Simulation summary

At the r2SCAN level, monoclinic Zr2TiO6(1 0 -2) surface (P21/c, no. 14) shows an E_surf of 1.2 J/m2.

At the r2SCAN+rVV10 level, orthorhombic zinc bromide(1 1 0) surface (Ibam, no. 72) shows an E_surf of 0.1 J/m2.